1. NaLi2Se2S7 in Imm2: MS1 (remark: doubtful: it includes the strain energy of another functional's geometry) energy of mixing from NaLi2Se9 and NaLi2S9 in the Imm2 structure 9.858 meV/atom
2. NaLi2Se3S6 in Imm2: HSE06 (remark: doubtful: the cell and its end members may not have kept one structure) energy of mixing from NaLi2Se9 and NaLi2S9 in the Imm2 structure 3.425 meV/atom